DFT results

We ran OFR2 on the point defect Pb_Te^{×} in orthorhombic ordered PbS0.75Te0.25 [Amm2] (relative to the pure elements, supercell of 32 atoms) (remark: doubtful: it includes the strain energy of another functional's geometry) and found that its defect formation energy is 2.52 eV.

When Bi substituting for Ge in ZnGeAs2 [P-4m2] (1 in 8) is calculated with HSE, the substitution energy is 1.10 eV.

We ran r²SCAN on the point defect V_In^{×} in cubic Fr2AgInCl6 [Fm-3m] (cell size N_atoms = 40) and found that its mean outward NN displacement Δr around the defect is 0.362 Å and its largest displacement of a host atom is 0.362 Å.

When the point defect V_Sb^{×} (site 4 of 5) in orthorhombic In3GaAlSb5 [Imm2] (relative to the pure elements, supercell of 30 atoms) is calculated with GGA-PBEsol, the defect formation energy is 2.30 eV.

When the (110) tetragonal AgCl surface [P42/mnm] (t_film = 22.5 Å) is calculated with GGA-PBEsol (remark: doubtful: the cells may differ in a second way, such as a distortion that only some of them made, so their differences needn't come from the stated change), the specific surface energy is 0.07 J m⁻².

We ran r²SCAN on hexagonal PbGe5Se6 [P-62m] and found that its ΔHf is -0.07 eV atom⁻¹.

When trigonal Ta2WSe4Te2 [P3m1] is calculated with LDA (remark: doubtful: the cell's symmetry or starting geometry may have kept it from a lower structure), the density of states N(E) averaged over approximately EF ± 0.4 eV is 0.599 states/eV per atom.

We ran GGA-PBEsol on the (010) orthorhombic ordered In0.4Al0.6Sb surface [Imm2] (t_film = 11.1 Å) and found that its electron affinity χ is 4.20 eV.